Simulation summary

| Formula | Symmetry | System | Method | Remark | E_vac − E_VBM [eV] |
|---|---|---|---|---|---|
| (11-20) As1 Cu1 Sr1 surface | P-6m2 | 4.2 Å thick layer | hybrid DFT (HSE06) | doubtful: this k-mesh is coarse for a metal | 3.36 |
| CsIF | I4/mmm | (110) surface, 12.3 Å film | DFT (r2SCAN) | - | 5.39 |
| (0 1 0) Ba1 Cs2 I4 surface | C2/m | 7.6 Å thick layer | r²SCAN+D4 | - | 5.46 |
| In2TeSe | P63mc | sheet, 2 layers | rev-vdW-DF2 | doubtful | 5.79 |
| Cs2CrF6 | Fm-3m | (110) surface, 6.3 Å film | BLYP | - | 5.35 |
| Hf3S3Se2Te | R3 | sheet, 1 layer | r²SCAN+D3(BJ) | - | 5.72 |
| (1 1 0) As1 B2 P1 surface | I-42d | 11.5 Å thick layer | hybrid DFT (HSE06) | - | 5.85 |
| (0 1 0) ordered In0.25Al0.75P0.75As0.25 surface | Cm | 4.0 Å thick layer | DFT (r2SCAN) | - | 6.06 |
| As1 S4 Y1 | P-1 | 2D slab, 2 ML | HSE06+D3 | - | 7.28 |
| HgBiAs | P3m1 | (11-20) surface, 10.2 Å film | r²SCAN+SOC | - | 4.43 |
| KTe | P63/mmc | (11-20) surface, 8.3 Å film | N12 | - | 3.49 |
| (0 0 1) Br3 K2 Tl1 surface | Immm | 20.9 Å thick layer | mTASK | - | 5.26 |